Computed values

Task: estimate the r2SCAN with HSE06 band edges result for a film of crystalline NbAlN₂ on amorphous HfSiO₄, with 7 interfacial O atoms per nm² (remark: a learned potential made the glass; doubtful).
Answer: E_F − E_v at the interface 3.656 eV

Task: estimate the r2SCAN+rVV10 result for Fm-3m ThGe(100) on P63mc CdS(10-10).
Answer: minimum distance across the interface d_min 2.65 Å and interface dipole Δ -0.83 eV

Q: What does DFT-r2SCAN give for palladium contact on GaN, Pd(001)/GaN(0001), with silicon on the gallium site at the interface (areal density 1.42 × 10¹⁴ cm⁻²) (remark: a lone dopant may differ; an idealized interface; this method failed its lab check on Si and Ge)?
A: The ΔE (substituting for Ga in bulk GaN, relative to the main interface site) is 1.32 eV, the energy to move the impurity from the main interface site to the Ga site in the fifth GaN atomic layer is 0.51 eV, the energy relative to the main interface site (Ga site, third atomic layer of GaN) is 0.00 eV and the energy on the Ga site in the first atomic layer of GaN relative to the main interface site is 0.34 eV.

Q: What does dielectric-dependent PBE0 give for amorphous Si0.8P0.2O2.1 on GaN (remark: a learned potential made the glass)?
A: The computed energy gap of the insulator is 9.227 eV.

Q: What does DFT-r2SCAN give for β-Ga₂O₃(100) covered by Au₃Cu?
A: The areal energy density of the interface is 1.39 J m-2.

Task: estimate the DFT-r2SCAN result for a film of NiSb on amorphous Al₂O₃ (remark: a learned potential made the glass; this method failed a lab check: effective work function on HfO₂).
Answer: effective work function of the metal on the dielectric 4.719 eV

Q: What does r2SCAN+rVV10 give for SnO₂(101) with a Ta₂C(011̄1) overlayer (remark: this method failed a lab check: work of separation)?
A: The ideal work of separation (W_sep) is 4.07 J m-2.

Q: What does r2SCAN+rVV10 with HSE06 band edges give for a MgO(100)/AlSb(110) stack?
A: The valence band offset E_v(MgO) − E_v(AlSb) is -3.38 eV and the conduction band offset E_c(MgO) − E_c(AlSb) is 1.76 eV.

Q: What does r2SCAN+rVV10 with HSE06 band edges give for CuZn(110) bonded to BaO(001)?
A: The E_c − E_F at the interface is 1.10 eV.

Task: estimate the DFT-r2SCAN result for Mg in place of Al or Ga at the interface of AlAs on GaAs(001) (1.56×10¹⁴ per cm²).
Answer: energy to transfer the dopant from the GaAs interior to the interface 0.03 eV, energy to transfer the dopant from the AlAs interior to the interface -0.08 eV and partition energy in AlAs relative to GaAs 0.11 eV

Task: estimate the r2SCAN+rVV10 with HSE06 band edges result for a BaS(100)/Rb₂P₃(011) stack.
Answer: valence band offset E_v(BaS) − E_v(Rb₂P₃) -1.65 eV and conduction band offset E_c(BaS) − E_c(Rb₂P₃) 0.06 eV

Q: What does r2SCAN+rVV10 with HSE06 band edges give for Ag(001) on LiNbO3(11−20) (lithium niobate structure)?
A: The E_c − E_F at the interface is 0.67 eV.

Q: What does r2SCAN with HSE06 band edges give for Zr2Pd on SiGe(001) (remark: this method failed its lab check)?
A: The E_c − E_F at the interface is 0.35 eV and the E_F − E_v at the interface is 0.68 eV.

Q: What does r2SCAN+rVV10 with HSE06 band edges give for a Cu₂CdGeTe₄(110)/TiS₃(001) stack?
A: The valence band offset E_v(Cu₂CdGeTe₄) − E_v(TiS₃) is 0.51 eV and the conduction band offset E_c(Cu₂CdGeTe₄) − E_c(TiS₃) is -0.05 eV.

Task: estimate the r2SCAN+rVV10 result for InGaSb₂(100) [zincblende (110)] with a rhombohedral InSe(0001) overlayer.
Answer: ideal work of separation (W_sep) 0.19 J m-2, minimum distance across the interface d_min 3.48 Å and interface dipole Δ 0.07 eV

Q: What does HSE06 with spin–orbit coupling give for the interface of MgₓZn₁₋ₓO (x = 0.1875) with ZnO, coherently strained to (101̄0)-oriented GaN (remark: this method failed a lab check: barrier for holes)?
A: The valence band offset E_v(Mg₀.₁₈₇₅Zn₀.₈₁₂₅O) − E_v(ZnO) is -0.139 eV.